MnNiAs₂ [P3̄m1, no. 164], (0001)-plane biaxial strain: -3.6% | PBE (remark: not the ground state; doubtful) | elastic strain energy: 16.93 meV atom⁻¹